DFT results

formula; system; method; remark; result
InGaZnO₄ with an amorphous structure; reaction Zn-O + CH3OH → Zn-OCH3 + H-O of one molecule with one Zn-O bond, for cleavage of one typical 1.99 Å bond between the Zn under attack (bound to 5 O) and the departing O (bound to 3 Zn and 1 Ga, at 101°, 105° and 132° to that bond); r²SCAN on r²SCAN+rVV10 geometries; "barely checked against measurements; a learned potential made the glass; other bonds change too; probably about 0.2 eV too low, to judge by coupled cluster on molecules; the search is unsure in glasses with a metal; a higher saddle may lie on the way"; "transition-state energy relative to the gas-phase molecule and pristine glass 4.20 eV; barrier height from the molecule's lowest-energy configuration adjacent to the bond 0.32 eV"
amorphous Si2N2O; reaction Si-N + H2S → Si-SH + H-N of one molecule with one Si-N bond, lowest found in a search over such bonds; r²SCAN on r²SCAN+rVV10 geometries; "barely checked against measurements; a learned potential made the glass; probably about 0.2 eV too low, to judge by coupled cluster on molecules; the attacked bond doesn't fully break"; transition-state energy relative to the gas-phase molecule and pristine glass 1.63 eV
organosilicate glass (SiCOH) with one methyl group to three Si (modelled as Si30C10O55H30); reaction Si-O + H2S → Si-SH + H-O of one molecule with one Si-O bond, at one 1.6 Å bond picked as typical, with the attacked Si bonded to 4 O, and the leaving O to 2 Si at an angle of 145° to the bond; r²SCAN+rVV10; "barely checked against measurements; the glass is a bond-switching model; probably about 0.2 eV too low, to judge by coupled cluster on molecules"; "transition-state energy relative to the gas-phase molecule and pristine glass 2.44 eV; barrier height from the molecule's lowest-energy configuration adjacent to the bond 2.77 eV"
Zn₂SiO₄ with an amorphous structure; reaction Si-O + NH3 → Si-NH2 + H-O of one molecule with one Si-O bond, attack at Si 4-fold coordinated by O, leaving O linked to 1 Si and 2 Zn at 119° and 123° to the reacting bond, one 1.65 Å bond chosen for low product energy; r²SCAN+rVV10; "barely checked against measurements; a learned potential made the glass; other bonds change too; probably about 0.2 eV too low, to judge by coupled cluster on molecules; the search is unsure in glasses with a metal"; transition-state energy relative to the gas-phase molecule and pristine glass 1.62 eV
amorphous HfSiO4; reaction Si-O + NH3 → Si-NH2 + H-O of one molecule with one Si-O bond, at one 1.59 Å bond picked as typical, with the attacked Si bonded to 4 O, and the leaving O to 1 Si and 1 Hf at an angle of 157° to the bond; r²SCAN on r²SCAN+rVV10 geometries; "barely checked against measurements; a learned potential made the glass; probably about 0.2 eV too low, to judge by coupled cluster on molecules; the search is unsure in glasses with a metal; the attacked bond doesn't fully break; a higher saddle may lie on the way"; transition-state energy relative to the gas-phase molecule and pristine glass 1.82 eV
a-Si:H with 10 at.% H (H₁₂Si₁₀₈ model); reaction Si-H + NH3 → Si-NH2 + H2 of one molecule with one Si-H bond, one bond of length 1.51 Å picked for a low product, attacked Si linked to 1 H and 3 Si, leaving H linked to 1 Si; r²SCAN+rVV10; "barely checked against measurements; a learned potential made the glass; some cells of the glass have a lower form; probably about 0.2 eV too low, to judge by coupled cluster on molecules; the highest of 2 saddles"; transition-state energy relative to the gas-phase molecule and pristine glass 0.77 eV
GeSe with an amorphous structure; reaction Ge-Se + H2 → Ge-H + H-Se of one molecule with one Ge-Se bond, single site chosen for a low-energy product: bond length 2.4 Å, Ge under attack with 4 Se neighbors, departing Se with 2 Ge neighbors and a bond angle of 94°; r²SCAN on r²SCAN+rVV10 geometries; "barely checked against measurements; a learned potential made the glass; probably about 0.2 eV too low, to judge by coupled cluster on molecules"; "transition-state energy relative to the gas-phase molecule and pristine glass 1.88 eV; barrier height from the molecule's lowest-energy configuration adjacent to the bond 1.61 eV"
SrTiO₃ with an amorphous structure; reaction Ti-O + NH3 → Ti-NH2 + H-O of one molecule with one Ti-O bond, at one 1.92 Å bond picked as typical, with the attacked Ti bonded to 5 O, and the leaving O to 3 Ti and 2 Sr at angles of 84°, 92°, 102° and 114° to the bond; rev-vdW-DF2 on r²SCAN+rVV10 geometries; "barely checked against measurements; a learned potential made the glass; other bonds change too; probably about 0.2 eV too low, to judge by coupled cluster on molecules; the search is unsure in glasses with a metal; the attacked bond doesn't fully break"; transition-state energy relative to the gas-phase molecule and pristine glass 2.26 eV
Hf₂Si₂O₅N₂ with an amorphous structure; reaction Hf-N + HCl → Hf-Cl + H-N of one molecule with one Hf-N bond, lowest value found among bonds of this type; PBE0-D3(BJ) on r²SCAN+rVV10 geometries; "barely checked against measurements; a learned potential made the glass; probably about 0.2 eV too low, to judge by coupled cluster on molecules; the search is unsure in glasses with a metal; the molecule may have easier ways to react; the attacked bond doesn't fully break"; transition-state energy relative to the gas-phase molecule and pristine glass 0.74 eV
sp²-bonded amorphous BN; reaction B-N + H2S → B-SH + H-N of one molecule with one B-N bond, averaged over 3 representative bonds; rev-vdW-DF2 on r²SCAN+rVV10 geometries; "barely checked against measurements; the glass is a bond-switching model; probably about 0.2 eV too low, to judge by coupled cluster on molecules; at some sites the attacked bond doesn't fully break; at some sites a higher saddle may lie on the way"; "transition-state energy relative to the gas-phase molecule and pristine glass 1.94 eV; barrier height from the molecule's lowest-energy configuration adjacent to the bond 2.13 eV"
porous organosilicate glass (SiCOH) with two methyl groups to three Si (modelled as Si27C18O45H54); reaction Si-CH3 + HBr → Si-Br + CH4 of one molecule with one Si-CH3 bond, at one 1.84 Å bond picked as typical, with the attacked Si bonded to 3 O and 1 C, and the leaving C to 3 H and 1 Si at angles of 110°, 111° and 111° to the bond; r²SCAN on r²SCAN+rVV10 geometries; "barely checked against measurements; the glass is a bond-switching model; probably about 0.2 eV too low, to judge by coupled cluster on molecules"; "transition-state energy relative to the gas-phase molecule and pristine glass 1.67 eV; barrier height from the molecule's lowest-energy configuration adjacent to the bond 1.89 eV"
In₂O₃ with an amorphous structure; reaction In-O + NH3 → In-NH2 + H-O of one molecule with one In-O bond, averaged over 3 representative bonds; PBE0-D3(BJ) on r²SCAN+rVV10 geometries; "barely checked against measurements; a learned potential made the glass; probably about 0.2 eV too low, to judge by coupled cluster on molecules; the search is unsure in glasses with a metal; at some sites the attacked bond doesn't fully break; at some sites it includes a lasting rearrangement of the glass"; transition-state energy relative to the gas-phase molecule and pristine glass 2.41 eV
Si₃N₄ (amorphous, surface NH₂: 4.3 nm⁻², surface NH: 4.3 nm⁻²); "etch step (*N)2SiF2 + HF(g) + HF(g) → (*N)SiF3 + *NH + HF(g) (HF breaking the Si-N back bond, with a second HF as the proton's relay; once the site has reacted with 1 HF), Si center, neighbors before reaction F (1.59 Å), F (1.60 Å), N (1.71 Å) and N (1.73 Å), scission of the 1.71 Å bond, 1.16 nm² cell"; r²SCAN+rVV10; "this method missed its lab check on barriers; a higher saddle may lie on the way; its edge-sharing tetrahedra may be unusually reactive; one patch of a glass that a learned potential made; one site of one small amorphous model; the surface is metastable, as it has a lower form"; "transition state energy ETS referenced to the free reactants -0.45 eV; backward barrier from the surface-bound products 1.14 eV"
β-ZrF₄ (100) surface; "ligand transfer F* + AlCl(CH3)2 → CH3* + AlFCl(CH3), which hands CH3 to a top Zr atom (originally bonded to 6 F; already with 2 CH3 in place of as many F), surface area of 1.54 nm² per cell"; HSE06-D3(BJ)//r²SCAN+rVV10; "r2SCAN+rVV10 missed its lab check on barriers; a higher saddle may lie on the way; a lower path may exist; the barrier may be largely the molecule's release from another site; the saddle may be that of another motion"; apparent activation barrier relative to the separated reactants 0.62 eV
bare Ti(0001); reaction ZnEt2 → ZnEt* + Et* (dissociative adsorption), 1.19 nm² cell; RPBE//r²SCAN+rVV10; "r2SCAN+rVV10 missed its lab check on barriers; its electronic state is in doubt; r2SCAN+rVV10's magnetism here may be an artefact"; "relative energy of the transition state (zero = separated reactants) -0.20 eV; reverse activation barrier Ea(rev) 1.17 eV"
SnO₂ with an amorphous structure; reaction Sn-O + NH3 → Sn-NH2 + H-O of one molecule with one Sn-O bond, for one 2.01 Å Sn–O bond chosen for its low-energy transition state, attacked Sn coordinated by 6 O, leaving O by 3 Sn, Sn–O–Sn angles 132° and 138° to that bond; r²SCAN on r²SCAN+rVV10 geometries; "barely checked against measurements; a learned potential made the glass; other bonds change too; probably about 0.2 eV too low, to judge by coupled cluster on molecules; the search is unsure in glasses with a metal; the attacked bond doesn't fully break"; transition-state energy relative to the gas-phase molecule and pristine glass 0.34 eV
x = 1.75 composition of a-SiOₓ modeled by Si₄₀O₇₀; reaction Si-O + HCl → Si-Cl + H-O of one molecule with one Si-O bond, at one Si–O bond (1.65 Å) chosen for its low-lying transition state, where the attacked Si has 3 O and 1 Si neighbors and the leaving O has 2 Si neighbors and a bond angle of 135°; PBE0-D3(BJ) on r²SCAN+rVV10 geometries; "barely checked against measurements; the glass is a bond-switching model; probably about 0.2 eV too low, to judge by coupled cluster on molecules"; "transition-state energy relative to the gas-phase molecule and pristine glass 0.28 eV; barrier height from the molecule's lowest-energy configuration adjacent to the bond 0.58 eV"
amorphous Si₃₀B₈O₇₂ (borosilicate glass, 4 B : 15 Si); reaction B-O + HCl → B-Cl + H-O of one molecule with one B-O bond, at one 1.37 Å bond of the attacked BO3 unit, selected for low transition-state energy, the leaving O bridging 1 B and 1 Si at an angle of 130°; rev-vdW-DF2 on r²SCAN+rVV10 geometries; "barely checked against measurements; the glass is a bond-switching model; probably about 0.2 eV too low, to judge by coupled cluster on molecules; the attacked bond doesn't fully break"; "transition-state energy relative to the gas-phase molecule and pristine glass 0.45 eV; barrier height from the molecule's lowest-energy configuration adjacent to the bond 0.90 eV"
La₂Si₂O₇ with an amorphous structure; reaction Si-O + H2 → Si-H + H-O of one molecule with one Si-O bond, averaged over 3 representative bonds; r²SCAN+rVV10; "barely checked against measurements; a learned potential made the glass; probably about 0.2 eV too low, to judge by coupled cluster on molecules; the search is unsure in glasses with a metal; at some sites the attacked bond doesn't fully break"; transition-state energy relative to the gas-phase molecule and pristine glass 2.51 eV
hydroxylated monoclinic ZrO₂(1̄11) surface bearing 4.5 bridging OH per nm²; reaction O-H* + MgCp2 → O-Mg(C5H5)* + CpH (first ligand exchange), in-plane supercell area of 1.33 nm²; rev-vdW-DF2//r²SCAN+rVV10; "r2SCAN+rVV10 missed its lab check on barriers; a higher saddle may lie on the way"; "transition state energy ETS referenced to the non-interacting reactants -0.94 eV; backward activation energy from the adsorbed product complex 0.37 eV"
TiSi₂O₆ with an amorphous structure; reaction Ti-O + NH3 → Ti-NH2 + H-O of one molecule with one Ti-O bond, scission of a representative 1.79 Å bond, with 5 O around the attacked titanium and 2 Ti subtending 120° at the leaving oxygen; r²SCAN on r²SCAN+rVV10 geometries; "barely checked against measurements; a learned potential made the glass; probably about 0.2 eV too low, to judge by coupled cluster on molecules; the search is unsure in glasses with a metal; the attacked bond doesn't fully break; a higher saddle may lie on the way"; transition-state energy relative to the gas-phase molecule and pristine glass 1.29 eV
3C-SiC(001)-2×1, otherwise covered with H; reaction SiH2(g) + CH3* → CH2(SiH3)* (insertion in a surface bond) at a surface Si atom, co-adsorbed H on an adjacent Si, slab supercell with 1.52 nm² surface area per side; HSE06-D3(BJ)//r²SCAN+rVV10; "not checked against measurements; a structure isn't fully relaxed"; relative energy of the transition state (zero = separated reactants) 0.25 eV
bridged organosilica glass (SiCOH) with 25% CH₂ and 75% O bridges (simulated as Si₃₂C₁₆O₄₈H₃₂); reaction Si-C + CH3OH → Si-OCH3 + H-C of one molecule with one Si-C bond, averaged over 3 representative bonds; r²SCAN+rVV10; "barely checked against measurements; the glass is a bond-switching model; probably about 0.2 eV too low, to judge by coupled cluster on molecules"; "transition-state energy relative to the gas-phase molecule and pristine glass 1.79 eV; barrier height from the molecule's lowest-energy configuration adjacent to the bond 2.27 eV"
normal-density amorphous SiO₂ generated by bond switching; reaction Si-O + HBr → Si-Br + H-O of one molecule with one Si-O bond, scission of a representative 1.6 Å bond, with 4 O around the attacked silicon and 2 Si subtending 155° at the leaving oxygen; r²SCAN+rVV10; "barely checked against measurements; the glass is a bond-switching model; probably about 0.2 eV too low, to judge by coupled cluster on molecules; the attacked bond doesn't fully break"; "transition-state energy relative to the gas-phase molecule and pristine glass 1.85 eV; barrier height from the molecule's lowest-energy configuration adjacent to the bond 1.42 eV"